DFT results

TlAgPu2Br8 [P2/m]
functional: r2SCAN+rVV10
net magnetization: 0.00 μ_B/atom

La3Pd5Al6 [Pmmn]
functional: r²SCAN
La 5d partial density of states at the Fermi level per eV per La atom: 0.65
La 4f partial density of states at the Fermi level per eV per La atom: 0.077
Pd 4d partial density of states at the Fermi level per eV per Pd atom: 0.18
Al 3p partial density of states at the Fermi level per eV per Al atom: 0.46